Simulation summary

a-InGaZnO4 at a low density of 5.53 g/cm³, Ga atom (neighbours O at 1.81, 1.82 and 1.83 Å; H at 1.73 Å; nearest metal Zn at 3.15 Å; 1.73 Å from the defect) at an O vacancy holding two H (charge +1; as two H on metals; the missing O was bonded to 1 Ga and 2 Zn; nearest metals Zn at 1.8 Å, Ga at 2.2 Å, Zn at 2.5 Å, Zn at 3.3 Å and Ga at 3.7 Å); HSE06 on r2SCAN geometries (remark: a learned potential made the glass; the structure isn't a minimum in HSE06; this method's Ga and In couplings were 30 to 70% too small in two measured radicals; the isotropic part lacks core polarization; this form is never the stable one in HSE06); isotropic ⁶⁹Ga hyperfine coupling -49.1 MHz; principal ⁶⁹Ga hyperfine value (smallest in size) -19.6 MHz; principal ⁶⁹Ga hyperfine value (middle in size) -63.4 MHz; principal ⁶⁹Ga hyperfine value (largest in size) -64.3 MHz
amorphous Ga2O3, Ga atom (neighbours O at 1.84, 1.86, 1.93, 1.99 and 2.02 Å; nearest metal Ga at 2.80 Å; 3.08 Å from the defect) at interstitial H (charge 0; as unbonded H; nearest metals Ga at 2.4 Å, Ga at 2.7 Å, Ga at 2.8 Å, Ga at 2.9 Å and Ga at 3.0 Å); HSE06 on r2SCAN geometries (remark: a learned potential made the glass; this method's Ga and In couplings were 30 to 70% too small in two measured radicals; the isotropic part lacks core polarization; this form is never the stable one in HSE06); isotropic ⁶⁹Ga hyperfine coupling -9.7 MHz; principal ⁶⁹Ga hyperfine value (smallest in size) -9.0 MHz; principal ⁶⁹Ga hyperfine value (middle in size) -9.9 MHz; principal ⁶⁹Ga hyperfine value (largest in size) -10.3 MHz
amorphous Ga-Zn-O with Ga:Zn = 5:1, Ga atom (neighbours O at 1.90, 1.91 and 1.94 Å; H at 1.88 Å; nearest metal Zn at 2.77 Å; 1.88 Å from the defect) with the most spin in its sphere at an O vacancy holding one H (charge 0; as H on metal; the missing O was bonded to 3 Ga; nearest metals Ga at 1.8 Å, Ga at 1.9 Å, Ga at 2.8 Å, Ga at 2.9 Å and Zn at 3.4 Å); LAK on r2SCAN geometries (remark: not checked against measurements; a learned potential made the glass; the structure isn't a minimum in HSE06; the isotropic part lacks core polarization; this form is never the stable one in HSE06); isotropic ⁶⁹Ga hyperfine coupling 1916 MHz; principal ⁶⁹Ga hyperfine value (smallest in size) 1856 MHz; principal ⁶⁹Ga hyperfine value (middle in size) 1863 MHz; principal ⁶⁹Ga hyperfine value (largest in size) 2030 MHz
amorphous Ga-Zn oxide (Ga:Zn = 2:1), Ga atom (neighbours O at 1.79, 1.82 and 1.83 Å; nearest metal Ga at 2.87 Å; 2.15 Å from the defect) at an O vacancy holding one H (charge 0; as H on metal; the missing O was bonded to 2 Ga and 1 Zn; nearest metals Zn at 1.6 Å, Ga at 1.9 Å, Ga at 2.2 Å, Zn at 3.3 Å and Zn at 3.6 Å); HSE06 on r2SCAN geometries (remark: not checked against measurements; a learned potential made the glass; this method's Ga and In couplings were 30 to 70% too small in two measured radicals; the isotropic part lacks core polarization; this form is never the stable one in HSE06); isotropic ⁶⁹Ga hyperfine coupling 357 MHz; principal ⁶⁹Ga hyperfine value (smallest in size) 307 MHz; principal ⁶⁹Ga hyperfine value (middle in size) 312 MHz; principal ⁶⁹Ga hyperfine value (largest in size) 451 MHz
amorphous Ga-Zn-O with Ga:Zn = 1:1, Ga atom (neighbours O at 1.81, 1.84, 1.85 and 1.86 Å; nearest metal Ga at 3.05 Å; 4.64 Å from the defect) at an O vacancy (charge +1; the missing O was bonded to 2 Ga and 1 Zn; nearest metals Zn at 1.5 Å, Ga at 1.8 Å, Ga at 3.0 Å, Ga at 3.1 Å and Ga at 3.3 Å); HSE06 on r2SCAN geometries (remark: not checked against measurements; a learned potential made the glass; this method's Ga and In couplings were 30 to 70% too small in two measured radicals; the isotropic part lacks core polarization; this form is never the stable one in HSE06); isotropic ⁶⁹Ga hyperfine coupling 22.9 MHz; principal ⁶⁹Ga hyperfine value (smallest in size) 21.5 MHz; principal ⁶⁹Ga hyperfine value (middle in size) 21.8 MHz; principal ⁶⁹Ga hyperfine value (largest in size) 25.5 MHz